Compound & Space group & Case & Theory & Remark & Result \\
\hline
Co₃Ni₅Cu₂ & P3m1 & - & HSE12s & doubtful: the cells may be in different spin or electronic states, so their differences needn't come from the stated change & DOS spin polarization near EF -31.76 % \\
FeCoPtNi & I4̄m2 & (100) face, 3.7 Å thick layer & r²SCAN+rVV10 & doubtful & DOS spin polarization near EF -74.19 % \\
CsCl-type VRu & - & point defect Ge_V, with 6.25% germanium & r²SCAN & doubtful & DOS spin polarization near EF 54.74 %; net magnetic moment of the simulation cell (spin only) 10.17 μB; maximum local spin moment 1.099 μB \\
NbVCo2 & P4/mmm & Zn substituting for Co, 1 in 16 & PBEsol & doubtful: the cells may be in different spin or electronic states, so their differences needn't come from the stated change & DOS spin polarization near EF 6.82 %; net magnetic moment of the simulation cell (spin only) 3.15 μB; maximum local spin moment 0.773 μB \\
Heusler GdAu₂In & - & (110) face, 4.9 Å thick layer & PBEsol & doubtful & DOS spin polarization near EF -18.87 % \\
CoNi₂ & I4₁/amd & (001) face, 10.3 Å thick layer & r²SCAN & doubtful & DOS spin polarization near EF -75.10 % \\
cubic Laves phase HfCo₂ & - & - & r²SCAN & doubtful: two programs disagree under PBEsol & DOS spin polarization near EF -24.37 % \\
Ti5V3Al2N6 & P3m1 & Mn substituting for V (site 1 of 3), 11.1% Mn & r²SCAN+rVV10 & doubtful & DOS spin polarization near EF 6.70 %; net magnetic moment of the simulation cell (spin only) 5.332 μB; maximum local spin moment 3.723 μB \\